Simulation summary

r2SCAN and r2SCAN+rVV10 gives In7AlAs8 in F-43m a low-frequency dielectric constant of 14.7.
r2SCAN and r2SCAN+rVV10 predicts that defect stannite In2Se4Zn in I-42m has a low-frequency dielectric constant of 10.4.
r2SCAN and r2SCAN+rVV10 gives Br4OsY4 in C2/c a low-frequency dielectric constant of 13.4.
r2SCAN+rVV10 and HSE06 gives Mn3Si2Te6 in P-31c a low-frequency dielectric constant of 15.2.
r2SCAN meta-GGA gives BaTaSbO6 in P-31c a low-frequency dielectric constant of 12.5.
r2SCAN meta-GGA predicts that GeO6SbSc in P42nm has a low-frequency dielectric constant of 14.1.
r2SCAN+U and HSE06 predicts that Al4Cr2O9 in P-3c1 has a low-frequency dielectric constant of 10.1.
r2SCAN meta-GGA predicts that B-type AlP3O9 in P21/c has a low-frequency dielectric constant of 4.3.